DFT results

DFT-PBEsol predicts that monoclinic ScInN2 (space group C2/m) (remark: without LO-TO splitting) has a highest zone-center phonon frequency of 582 cm-1.

rev-vdW-DF2 gives monoclinic ScIn2Ga3N6 (space group Cm) a mean electron effective mass of 0.14 m_e.